Simulation summary

formula & symmetry & system & functional & remark & result & experiment \\
\hline
antifluorite Mg$_2$Pb & - & Al$_{Pb}$ center, 6.25% Al-doped & r2SCAN meta-GGA & - & lattice constant a 6.814 Å; mean distance from the doped site to its 8 nearest neighbours 2.837 Å; change in volume per atom -0.408 % & - \\
InP & - & (110) film, about 13 Å thick, with Sb for the outermost P & GGA-PBE & - & ionization potential 4.28 eV & - \\
(11$\bar{2}$0)-oriented CGe$_3$ surface & #160 & 5.4 Å thick film & r2SCAN meta-GGA & - & work function 4.76 eV & - \\
tetragonal HfO$_3$Sr & #140 & - & SevenNet-l3i5 (machine-learned potential) & - & energy of formation -3.39 eV per atom & HfO3Sr (monoclinic): formation enthalpy -1783.6 kJ/mol (298 K) \\
AlAsGaP & #26 & - & DFT-LDA & - & energy of formation -0.43 eV per atom & - \\
(100)-oriented N$_4$Nb$_3$Ta surface & #44 & 4.4 Å thick film & GGA-PBEsol & - & work function 4.07 eV & - \\
(100)-oriented SiTiY surface & #129 & 8.1 Å thick film & PET-OMat-S (machine-learned potential) & - & surface energy 1.49 J/m² & - \\
As$_2$OSr$_4$ & #139 & Sb$_{As}$ center, 1-in-10 replacement & GGA-PBEsol & - & substitution energy 0.14 eV & - \\
(0001)-oriented alpha-quartz O$_2$Si surface & #154 & 5.5 Å thick film & PBEsol+D3(BJ) & doubtful: it includes the strain energy of another functional's geometry & surface energy 2.44 J/m² & O2Si (quartz, P3121): mean surface energy 0.78 J/m² (powder) \\
(110)-oriented B2 TiZn surface & #221 & 4.4 Å thick film & rSCAN & doubtful: it includes the strain energy of another functional's geometry & surface energy 1.93 J/m² & - \\
Al$_3$As$_2$Ga$_2$P$_3$ & #44 & - & DFT-LDA & doubtful & mean electron mass 0.39 electron masses & - \\
rutile VO2 & P42/mnm & (100) surface, 11.3 Å film & revPBE & - & density of states within about 0.2 eV of the Fermi level 0.440 states/eV per atom; spin polarisation near the Fermi level 96.02 %; largest spin moment on one atom 0.935 μB & - \\
InAl3O6 & R3 & neutral Li interstitial, 40-atom cell, from the pure elements & WC & doubtful: it includes the strain energy of another functional's geometry & defect formation energy 0.80 eV & - \\
InO$_3$Sc & #161 & - & GGA-PBEsol & - & volume 12.1 Å³ per atom & - \\
Bi$_2$Li & #63 & - & rVV10 & doubtful: it includes the strain energy of another functional's geometry & energy of formation -0.13 eV per atom & - \\
3R-MoTe$_2$ & #160 & freestanding sheet, 3-layer & DFT-LDA & - & cleavage energy 0.24 J/m² & - \\